| compound | symmetry | theory | anisotropic Eliashberg Tc (r2SCAN) [K] |
|---|---|---|---|
| NaPdTe (sodium palladium telluride) | F-43m, no. 216 | anisotropic Eliashberg theory in r2SCAN | 1.1 |